DFT results

Calculations on americium(IV) oxide in Fm-3m with PBEsol+U (remark: doubtful) yield a calculated band gap E_g of 0.00 eV.